[HSE06] hexagonal gallium nitride, complex of the H interstitial and Li at the Ga position (H_{i}–Li_{Ga}), charge +1, spin 1, about Cs symmetry, nucleus: Ga with 4 N at 1.93 to 1.95 Å, 1.95 Å from the atom with the most spin, mean of 2 alike, the higher in isotropic coupling's size of 2 such (remark: the isotropic part lacks core polarization): gallium-69 contact hyperfine constant = -56.7 MHz, anisotropic part (A∥ − a_iso)/2 of the ⁶⁹Ga hyperfine interaction = 1.08 MHz
[r2SCAN on HSE06 geometries] beta-gallium oxide, Tc-on-Ga substitution, charge +3, spin 1/2, on the Ga site with 4 O at a mean 1.84 Å, about Cs symmetry, nucleus: Ga with 6 O at 1.91 to 2.20 Å, 3.49 Å from the atom with the most spin, mean of 2 alike (remark: the isotropic part lacks core polarization; in a test radical the isotropic part was over 25% off the all-electron value): gallium-69 contact hyperfine constant = 3.52 MHz, anisotropic part (A∥ − a_iso)/2 of the ⁶⁹Ga hyperfine interaction = 0.46 MHz
[DD-PBE0 on HSE06 geometries] zinc-blende GaAs (F-43m), Sn on Ga's site next to a vacancy of As, charge +1, spin 1/2, about Cs symmetry, nucleus: Ga with 4 As at 2.45 to 2.46 Å, 7.85 Å from the atom with the most spin (remark: this charge is never the stable one; the isotropic part lacks core polarization): gallium-69 contact hyperfine constant = 98.8 MHz, anisotropic part (A∥ − a_iso)/2 of the ⁶⁹Ga hyperfine interaction = 5.77 MHz
[PBEsol on HSE06 geometries] zinc-blende GaP (F-43m), vacancy of P next to interstitial H, charge +1, spin 1/2, about Cs symmetry, nucleus: Ga with 4 P at 2.36 Å, 3.86 Å from the atom with the most spin (remark: this charge is never the stable one; the isotropic part lacks core polarization): gallium-69 contact hyperfine constant = 74.5 MHz, anisotropic part (A∥ − a_iso)/2 of the ⁶⁹Ga hyperfine interaction = 4.45 MHz
[r2SCAN on HSE06 geometries] bixbyite indium(III) oxide, complex of Mg at the In position and Ga at the In position (Mg_{In}–Ga_{In}), charge 0, spin 1/2, on the In site with 6 O at a mean 2.18 Å and the In site with 6 O at a mean 2.19 Å, about C1 symmetry, nucleus: Ga with 6 O at 2.00 to 2.15 Å, part of the defect, 2.15 Å from the atom with the most spin (remark: a lower, rearranged state exists; the isotropic part lacks core polarization; in a test radical the isotropic part was over 25% off the all-electron value): gallium-69 contact hyperfine constant = -45.7 MHz, anisotropic part (A∥ − a_iso)/2 of the ⁶⁹Ga hyperfine interaction = -0.79 MHz